Calculated properties

Calculations on RhPtAl2 (space group P4/mmm) with DFT-r2SCAN (remark: doubtful: the cell and its end members may not have kept one structure) yield a mixing energy relative to RhAl and PtAl in the Pm-3m structure of -6.781 meV atom⁻¹.

With DFT-HSE06, we obtain for PtRh3Al4 (space group Im-3m) (remark: doubtful: it includes the strain energy of another functional's geometry) a mixing energy relative to RhAl and PtAl in the Pm-3m structure of 28.29 meV atom⁻¹.